Computed values

Formula & Symmetry & System & Functional & Remark & Result \\
\hline
AlH(CH$_{3}$)$_{2}$Br* fragmentation step giving AlH(CH$_{3}$)Br* + CH$_{3}$* on an Al$_{3}$Sc(111) slab with an Al/Sc mixed termination & - & - & harmonic transition-state theory on optB88-vdW//rev-vdW-DF2 & the same calculation in rev-vdW-DF2 missed its lab check on barriers; only an estimate, as no saddle converged; further bonds break past the saddle & decadic logarithm of the forward rate coefficient in s⁻¹ at 200 °C 1.0; decadic logarithm of the forward rate coefficient in s⁻¹ at 300 °C 3.0; decadic logarithm of the forward rate coefficient in s⁻¹ at 400 °C 4.3; lg(k$_{rev}$/s⁻¹) at 300 °C, site-normalised, unit coverages 3.8 \\
a-SiO$_{2}$ with a surface OH coverage of 4.1 per nm² & - & tricarbonyl(trimethylenemethane)ruthenium adsorbed on a full inhibitor layer of 2,2,6,6-tetramethyl-3,5-heptanedione (enol) (bound by Hthd + OH* → C11H19O2* + H2O; 1.4 per nm²), less one molecule per cell,, slab cell with a surface area of 1.45 nm² & ωB97M-V//r²SCAN+rVV10 & not checked against measurements; one patch of a glass that a learned potential made; the slab has a lower form & non-dissociative adsorption energy (negative if bound) -0.88 eV \\
polar o-ZrO$_{2}$ with 6.25% of the cations replaced by In and 1.56% of the O sites left vacant as compensation & - & fully relaxed, one Zr$_{30}$In$_{2}$O$_{63}$ SQS, uniform switching through the tetragonal P4_2/nmc structure & r²SCAN+rVV10 & - & mean anion travel with respect to the cation sublattice 0.542 angstrom; effective charge of an anion over its travel -1.97 e \\
4H-SiC & P6$_{3}$mc, no. 186 & defect pair of carbon on the silicon site and hydrogen at an interstitial site ($\mathrm{C_{Si}}$–$\mathrm{H_{i}}$), most stable configuration of each charge state & HSE06 & not checked against measurements & relaxation volume in charge state -1 with the Fermi level at the valence band maximum -1.2 Å^3; relaxation volume of the defect with charge -1, electron chemical potential at the CBM -1.5 Å^3; strain derivative of the defect formation energy, dE_f/dε, for biaxial tension in the (001) plane, q = -1, E$_{F}$ at the VBM -25 meV/%; lowest slope of formation energy vs. tensile strain among defect orientations, uniaxial stress along [100], charge -1, Fermi level at the valence band maximum -67 meV/%; maximum strain derivative of the defect formation energy over orientations, uniaxial tension along [100], charge state -1, Fermi level at the VBM 105 meV/% \\